Compound, Case, Method, Remark, Result
decomposition of CH2OH* to CH2* + OH* on the Si-terminated (10-11) facet of hexagonal-phase MoSi2, -, harmonic transition-state theory on RPBE//rev-vdW-DF2, -, "log₁₀(k_−1/s⁻¹), reverse step, per site with θ = 1 for each reacting adsorbate, T = 300 °C -6.3"
elementary step Mo(CO)(NO)* + * → Mo(NO)* + CO* on Mo(321), -, harmonic transition-state theory on r2SCAN+rVV10//rev-vdW-DF2, "the same calculation in rev-vdW-DF2 missed its lab check on barriers; a ligand is bound by another atom than usual; a lower path, on which other bonds change too, may exist", "log₁₀(k_−1/s⁻¹), reverse step, per site with θ = 1 for each reacting adsorbate, T = 300 °C 8.9"
surface reaction AlHCl_ads → AlCl_ads + H_ads on single-crystal Rh(111), -, harmonic transition-state theory on optB88-vdW//rev-vdW-DF2, the same calculation in rev-vdW-DF2 missed its lab check on barriers, "log₁₀(k_−1/s⁻¹), reverse step, per site with θ = 1 for each reacting adsorbate, T = 300 °C 12.7"
Si-precovered Ir(111) (16.5 × 10¹⁴ Si cm⁻²): H2* → 2 H*, periodic surface cell of 1.03 square nanometres, harmonic transition-state theory on r2SCAN+rVV10//rev-vdW-DF2, the same calculation in rev-vdW-DF2 missed its lab check on clean surfaces' barriers; the layer has a lower arrangement that the search missed; the layer is metastable, "log₁₀(k_−1/s⁻¹), reverse step, per site with θ = 1 for each reacting adsorbate, T = 300 °C -4.4; log10 of the reactive sticking coefficient at 300 °C -7.5"
surface reaction RuH(PF2)2(PF3)2_ads → Ru(PF2)2(PF3)2_ads + H_ads on single-crystal Ru(0001), -, harmonic transition-state theory on optB88-vdW//rev-vdW-DF2, the same calculation in rev-vdW-DF2 missed its lab check on barriers, "log₁₀(k_−1/s⁻¹), reverse step, per site with θ = 1 for each reacting adsorbate, T = 300 °C 11.0"
reaction Al(Me-amd)* → Al* + Me-amd* on Al-terminated θ-CuAl2(001) precovered with 10.9 Al per nm², "1.46 nm² cell, Me-amd: N,N'-dimethylacetamidinate", harmonic transition-state theory on optB88-vdW//rev-vdW-DF2, the same calculation in rev-vdW-DF2 missed its lab check on clean surfaces' barriers; an adsorbed state may be short-lived; the saddle has no imaginary mode on a rigid slab; the surface itself rearranges, "log₁₀(k_−1/s⁻¹), reverse step, per site with θ = 1 for each reacting adsorbate, T = 300 °C 6.8"
reaction Al(C2H5)3* + TiCpCl3* → Al(C2H5)3Cl* + TiCpCl2* on Al-terminated Al3Ti(110), -, harmonic transition-state theory on rev-vdW-DF2, this method missed its lab check on barriers; no saddle was found on the path; a reactant or product has no intact minimum, "log₁₀(k_−1/s⁻¹), reverse step, per site with θ = 1 for each reacting adsorbate, T = 300 °C 3.5"
surface reaction MoO2(NH3)Cl(ads) → MoO2Cl(ads) + NH3(ads) on Mo/N-terminated β-Mo2N(001), -, harmonic transition-state theory on r2SCAN+rVV10//rev-vdW-DF2, the same calculation in rev-vdW-DF2 missed its lab check on barriers; the program warned about an electronic state; DFT didn't follow the whole path, "log₁₀(k_−1/s⁻¹), reverse step, per site with θ = 1 for each reacting adsorbate, T = 300 °C 10.8"
RhF5* + AlH3F* → RhHF5* + AlH2F* on RhAl(110) (Al/Rh termination), -, harmonic transition-state theory on optB88-vdW//rev-vdW-DF2, "the same calculation in rev-vdW-DF2 missed its lab check on barriers; the surface itself rearranges; only an estimate, as no saddle converged; further bonds break past the saddle", "log₁₀(k_−1/s⁻¹), reverse step, per site with θ = 1 for each reacting adsorbate, T = 300 °C 13.1"
the reaction Al(CH3)3I* → Al(CH3)3* + I* on Cu(111), -, harmonic transition-state theory on rev-vdW-DF2, "this method missed its lab check on barriers; only an estimate, as no saddle converged", "log₁₀(k_−1/s⁻¹), reverse step, per site with θ = 1 for each reacting adsorbate, T = 300 °C 9.7"
the reaction CHNH* → HCN* + H* on Si/Ti-terminated C54-TiSi2(131) (axes a < b < c), -, harmonic transition-state theory on rev-vdW-DF2, this method missed its lab check on barriers; the surface itself rearranges, "log₁₀(k_−1/s⁻¹), reverse step, per site with θ = 1 for each reacting adsorbate, T = 300 °C 6.9"
the reaction TiF4* + H* → TiF3* + HF* on Al-terminated γ-TiAl(110), -, harmonic transition-state theory on RPBE//rev-vdW-DF2, may include the slab's own magnetism, "log₁₀(k_−1/s⁻¹), reverse step, per site with θ = 1 for each reacting adsorbate, T = 300 °C 9.6"
SiCl2F2_ads → SiClF2_ads + Cl_ads step on the Ru/Si-terminated surface of CsCl-type RuSi(110), -, harmonic transition-state theory on RPBE//rev-vdW-DF2, -, "log₁₀(k_−1/s⁻¹), reverse step, per site with θ = 1 for each reacting adsorbate, T = 300 °C -2.2; log10 of the reactive sticking coefficient at 300 °C -16.9"
surface reaction Ta(HI)(NH)I4* → Ta(NH)I4* + HI* on the N termination of ε-phase TaN(10-11), -, harmonic transition-state theory on optB88-vdW//rev-vdW-DF2, the same calculation in rev-vdW-DF2 missed its lab check on barriers; a reactant or product has no intact minimum; further bonds break past the saddle, "log₁₀(k_−1/s⁻¹), reverse step, per site with θ = 1 for each reacting adsorbate, T = 300 °C -13.7"
breakup of surface-bound O2 into 2 adsorbed O on Al3Ta(110) terminated by Al, -, harmonic transition-state theory on optB88-vdW//rev-vdW-DF2, "the same calculation in rev-vdW-DF2 missed its lab check on barriers; it probably has a faster way to split; no saddle, as the path falls straight to the products; a reactant or product has no intact minimum", "log₁₀(k_−1/s⁻¹), reverse step, per site with θ = 1 for each reacting adsorbate, T = 300 °C -32.0"
reaction Al(MeCp)I2* → Al(MeCp)I* + I* on Al/Sc-terminated Al3Sc(111), -, harmonic transition-state theory on r2SCAN+rVV10//rev-vdW-DF2, the same calculation in rev-vdW-DF2 missed its lab check on barriers; an adsorbate has partly split, "log₁₀(k_−1/s⁻¹), reverse step, per site with θ = 1 for each reacting adsorbate, T = 300 °C 9.9"
the reaction CoH(PF2)(PF3)* → CoH(PF3)* + PF2* on Al/Co-terminated CoAl(110), -, harmonic transition-state theory on RPBE//rev-vdW-DF2, a ligand is bound by another atom than usual; the program warned about an electronic state; may include the slab's own magnetism, "log₁₀(k_−1/s⁻¹), reverse step, per site with θ = 1 for each reacting adsorbate, T = 300 °C 8.8"
the reaction CH3CCH* → CH2CCH* + H* on Si-terminated TaSi2(10-12), -, harmonic transition-state theory on rev-vdW-DF2, this method missed its lab check on barriers; the surface itself rearranges, "log₁₀(k_−1/s⁻¹), reverse step, per site with θ = 1 for each reacting adsorbate, T = 300 °C 8.7"
reaction Co(tmeda)Cl2* + Si* → Co(tmeda)Cl* + SiCl* on Co/Si-terminated CoSi(100), tmeda: tetramethylethylenediamine, harmonic transition-state theory on r2SCAN+rVV10//rev-vdW-DF2, the same calculation in rev-vdW-DF2 missed its lab check on barriers; the slab's lower magnetic state isn't used, "log₁₀(k_−1/s⁻¹), reverse step, per site with θ = 1 for each reacting adsorbate, T = 300 °C 11.2"
"H atom transfer from adsorbed SiH3Br to the Si-terminated NbSi2(10-12) surface, leaving SiH2Br*", -, harmonic transition-state theory on r2SCAN+rVV10//rev-vdW-DF2, the same calculation in rev-vdW-DF2 missed its lab check on barriers; it probably has a faster way to split, "log₁₀(k_−1/s⁻¹), reverse step, per site with θ = 1 for each reacting adsorbate, T = 300 °C 7.4; log10 of the reactive sticking coefficient at 300 °C 0.0"
"CHOH_ad → COH_ad + H_ad on PtSi (011) (Si-terminated, axes b < a < c)", -, harmonic transition-state theory on rev-vdW-DF2, this method missed its lab check on barriers; the surface itself rearranges, "log₁₀(k_−1/s⁻¹), reverse step, per site with θ = 1 for each reacting adsorbate, T = 300 °C 3.6"
reaction SiCl2N(C(CH3)(NCH3))(CH3)* → SiClN(C(CH3)(NCH3))(CH3)* + Cl* on Sc/Si-terminated ScSi(010) (axes c < a < b), -, harmonic transition-state theory on RPBE//rev-vdW-DF2, the program warned about an electronic state, "log₁₀(k_−1/s⁻¹), reverse step, per site with θ = 1 for each reacting adsorbate, T = 300 °C 2.3"
Ir(CH2CHCH2)3* + H* -> Ir(CH2CHCH2)2* + CH3CHCH2* on Al/Ir-terminated IrAl (110), -, harmonic transition-state theory on rev-vdW-DF2, "this method missed its lab check on barriers; a bond is so stretched that an adsorbate may be little more than its pieces; only an estimate, as no saddle converged", "log₁₀(k_−1/s⁻¹), reverse step, per site with θ = 1 for each reacting adsorbate, T = 300 °C -15.9"
elementary step Co(CO)4* + * → Co(CO)3* + CO* on Co(0001), -, harmonic transition-state theory on r2SCAN+rVV10//rev-vdW-DF2, the same calculation in rev-vdW-DF2 missed its lab check on barriers; a ligand is bound by another atom than usual; it probably has a faster way to split; further bonds break past the saddle, "log₁₀(k_−1/s⁻¹), reverse step, per site with θ = 1 for each reacting adsorbate, T = 300 °C 9.5"